Calculated properties

When Cs$_2$PdBi$_2$(130) (Cmcm, #63) is calculated with DFT (r2SCAN), the surface energy per unit area is 0.18 J/m².